Calculated properties

formula & space group & case & theory & remark & result \\
\hline
CoMoNbTi & F$\bar{4}$3m & - & PBEsol+DMFT & - & largest long-lived d-shell local moment in the paramagnetic state 0.293 μB; instantaneous d-shell moment (maximum over sites) 1.735 μB \\
PdSrSb & - & (11$\bar{2}$0)-oriented film, about 9 Å thick (on the ordered crystal's own axes), with P for the outermost Sb & PBEsol+DMFT & - & largest long-lived d-shell local moment in the paramagnetic state 0.037 μB; instantaneous d-shell moment (maximum over sites) 0.639 μB; quasiparticle mass enhancement 1/Z 1.014 \\
CuGd$_{2}$O$_{4}$ & Cmce & neutral $\mathrm{V_{Gd}}$ center, 28-atom cell & PBEsol+DMFT & - & largest long-lived d-shell local moment in the paramagnetic state 0.014 μB; instantaneous d-shell moment (maximum over sites) 0.459 μB \\
Ti$_{4}$C$_{3}$S & P6$_{3}$/mmc & - & PBEsol+DMFT & - & largest long-lived d-shell local moment in the paramagnetic state 0.048 μB; instantaneous d-shell moment (maximum over sites) 1.533 μB \\
CoPt4 & I4/mmm & Cu substituting for Co, 1 in 5 & PBEsol+DMFT & - & largest long-lived d-shell local moment in the paramagnetic state 1.548 μB; instantaneous d-shell moment (maximum over sites) 1.920 μB \\
PdV$_{4}$S$_{8}$ & I$\bar{4}$m2 & neutral $\mathrm{O_{i}}$ center, 26-atom cell & PBEsol+DMFT & - & largest long-lived d-shell local moment in the paramagnetic state 0.888 μB; instantaneous d-shell moment (maximum over sites) 2.007 μB \\
Ba3Mn2CoO9 & R3m & - & PBEsol+DMFT & - & largest long-lived d-shell local moment in the paramagnetic state 2.916 μB; instantaneous d-shell moment (maximum over sites) 3.137 μB \\
TiPtGa & P63/mmc & (11-20) surface, 4.4 Å film & PBEsol+DMFT & - & largest long-lived d-shell local moment in the paramagnetic state 0.270 μB; instantaneous d-shell moment (maximum over sites) 1.628 μB; quasiparticle mass enhancement 1/Z 1.199 \\
full-Heusler Ga$_{2}$RhLi & - & neutral $\mathrm{Li_{Rh}}$ center, 64-atom cell & PBEsol+DMFT & - & largest long-lived d-shell local moment in the paramagnetic state 0.028 μB; instantaneous d-shell moment (maximum over sites) 1.133 μB \\
Mn$_{2}$NbHf & P4/mmm & $\mathrm{W_{Nb}}$ center, 1 in 8 & PBEsol+DMFT & - & largest long-lived d-shell local moment in the paramagnetic state 0.301 μB; instantaneous d-shell moment (maximum over sites) 1.882 μB \\
CoAuS$_{2}$ & R$\bar{3}$m & $\mathrm{Rh_{Co}}$ center, 1 in 7 & PBEsol+DMFT & - & largest long-lived d-shell local moment in the paramagnetic state 0.042 μB; instantaneous d-shell moment (maximum over sites) 1.263 μB \\
Fe$_{5}$Si$_{3}$ & P6$_{3}$/mcm & $\mathrm{Ir_{Fe}}$ center (8-fold site), 1 in 20 & PBEsol+DMFT & - & largest long-lived d-shell local moment in the paramagnetic state 1.035 μB; instantaneous d-shell moment (maximum over sites) 1.964 μB \\
(0001)-oriented Ni$_{2}$Fe$_{7}$ surface & P$\bar{3}$m1 & 7.3 Å film & PBEsol+DMFT & - & largest long-lived d-shell local moment in the paramagnetic state 2.709 μB; instantaneous d-shell moment (maximum over sites) 2.863 μB \\
MnKSbCl$_{6}$ & P312 & neutral $\mathrm{K_{i}}$ center, 27-atom cell & PBEsol+DMFT & - & largest long-lived d-shell local moment in the paramagnetic state 4.867 μB; instantaneous d-shell moment (maximum over sites) 4.880 μB \\
Ni$_{3}$Rh & Pm$\bar{3}$m & - & PBEsol+DMFT & - & largest long-lived d-shell local moment in the paramagnetic state 0.248 μB; instantaneous d-shell moment (maximum over sites) 1.224 μB; quasiparticle mass enhancement 1/Z 1.776 \\
V$_{2}$WNbS$_{8}$ & P3m1 & neutral $\mathrm{Li_{i}}$ center, 36-atom cell & PBEsol+DMFT & - & largest long-lived d-shell local moment in the paramagnetic state 0.522 μB; instantaneous d-shell moment (maximum over sites) 1.845 μB \\
Co$_{7}$Cr & Fm$\bar{3}$m & neutral $\mathrm{Co_{Cr}}$ center, 32-atom cell & PBEsol+DMFT & - & largest long-lived d-shell local moment in the paramagnetic state 0.909 μB; instantaneous d-shell moment (maximum over sites) 2.165 μB \\
Mn2Fe3Pd & C2/m & - & PBEsol+DMFT & - & largest long-lived d-shell local moment in the paramagnetic state 1.451 μB; instantaneous d-shell moment (maximum over sites) 2.532 μB; quasiparticle mass enhancement 1/Z 2.829 \\
(110)-oriented PdPt$_{2}$Fe$_{3}$ surface & P4/mmm & 7.6 Å film & PBEsol+DMFT & - & largest long-lived d-shell local moment in the paramagnetic state 2.881 μB; instantaneous d-shell moment (maximum over sites) 2.997 μB \\
(010)-oriented MnSnAgTe$_{3}$ surface & P2$_{1}$/m & 8.1 Å film & PBEsol+DMFT & - & largest long-lived d-shell local moment in the paramagnetic state 3.846 μB; instantaneous d-shell moment (maximum over sites) 3.954 μB \\
PdPt$_{4}$FeP & P4/mmm & neutral $\mathrm{V_{Pd}}$ center, 28-atom cell & PBEsol+DMFT & not the ground state & largest long-lived d-shell local moment in the paramagnetic state 3.084 μB; instantaneous d-shell moment (maximum over sites) 3.184 μB \\
Sr2CoGe2O7 & P-421m & - & PBEsol+DMFT & - & largest long-lived d-shell local moment in the paramagnetic state 2.871 μB; instantaneous d-shell moment (maximum over sites) 2.894 μB \\
wolframite-type NiMoO4 & P2/c & Zn substituting for Ni, 1 in 4 & PBEsol+DMFT & not the ground state & largest long-lived d-shell local moment in the paramagnetic state 1.819 μB; instantaneous d-shell moment (maximum over sites) 1.875 μB \\
(001)-oriented CoMn$_{2}$ surface & I4$_{1}$/amd & 10.4 Å film & PBEsol+DMFT & not the ground state & largest long-lived d-shell local moment in the paramagnetic state 3.237 μB; instantaneous d-shell moment (maximum over sites) 3.480 μB \\
VSr$_{3}$N$_{3}$ & Cmcm & neutral $\mathrm{Vac_{V}}$ center, 28-atom cell & PBEsol+DMFT & - & largest long-lived d-shell local moment in the paramagnetic state 0.778 μB; instantaneous d-shell moment (maximum over sites) 1.684 μB \\
VW$_{3}$S$_{4}$Se$_{4}$ & P3m1 & neutral $\mathrm{Se_{S}}$ center (site 3 of 4), 36-atom cell & PBEsol+DMFT & - & largest long-lived d-shell local moment in the paramagnetic state 0.532 μB; instantaneous d-shell moment (maximum over sites) 1.845 μB \\
PtAu3 & - & (11-20) film, about 7 Å thick ({110} on the underlying cubic axes), with Ni for the outermost Au & PBEsol+DMFT & - & largest long-lived d-shell local moment in the paramagnetic state 0.856 μB; instantaneous d-shell moment (maximum over sites) 1.044 μB; quasiparticle mass enhancement 1/Z 3.825 \\
rock-salt CrN & Fm-3m & Pd substituting for Cr, 1 in 16 & PBEsol+DMFT & not the ground state & largest long-lived d-shell local moment in the paramagnetic state 2.678 μB; instantaneous d-shell moment (maximum over sites) 2.940 μB \\
Al$_{3}$Mn$_{4}$ & - & (001)-oriented film, about 10 Å thick ({100} on the underlying cubic axes) & PBEsol+DMFT & - & largest long-lived d-shell local moment in the paramagnetic state 0.666 μB; instantaneous d-shell moment (maximum over sites) 2.068 μB; quasiparticle mass enhancement 1/Z 1.623 \\
Ni$_{2}$Pt & C2/m & - & PBEsol+DMFT & - & largest long-lived d-shell local moment in the paramagnetic state 0.342 μB; instantaneous d-shell moment (maximum over sites) 1.061 μB; quasiparticle mass enhancement 1/Z 1.905 \\
Al$_{11}$Co & P$\bar{3}$m1 & $\mathrm{Ni_{Co}}$ center, 1 in 4 & PBEsol+DMFT & - & largest long-lived d-shell local moment in the paramagnetic state 0.362 μB; instantaneous d-shell moment (maximum over sites) 1.377 μB \\
LaPdGe2 & Cmcm & (001) surface, 4.4 Å film & PBEsol+DMFT & - & largest long-lived d-shell local moment in the paramagnetic state 0.021 μB; instantaneous d-shell moment (maximum over sites) 0.762 μB; quasiparticle mass enhancement 1/Z 1.008 \\